Calculated properties

Q: What does r2SCAN give for O in an interstitial position paired with C replacing N in beta-Si3N4 (#176) (N site (3 × Si, 1.73–1.74 Å), q = -1) (remark: such values missed their lab check)?
A: The initial-state N 1s binding-energy shift from the perfect crystal (one atom 4.1 Å from the defect's centre) is -0.99 eV.

Q: What does r2SCAN give for a native N interstitial paired with a native N interstitial in AlN (charge state -2) (remark: such values missed their lab check)?
A: The initial-state N 1s binding-energy shift from the perfect crystal (one atom 1.3 Å from the defect's centre, the lower in value of 2 sorts there) is -1.20 eV, the initial-state N 1s binding-energy shift from the perfect crystal (one atom 1.3 Å from the defect's centre, the higher in value of 2 sorts there) is -0.82 eV, the initial-state N 1s binding-energy shift from the perfect crystal (one atom 1.7 Å from the defect's centre) is -1.28 eV, the initial-state N 1s binding-energy shift from the perfect crystal (mean over 2 atoms 2.6 Å from the defect's centre) is -1.31 eV, the initial-state N 1s binding-energy shift from the perfect crystal (one atom 2.8 Å from the defect's centre) is -0.67 eV and the initial-state N 1s binding-energy shift from the perfect crystal (one atom 3.1 Å from the defect's centre) is -1.67 eV.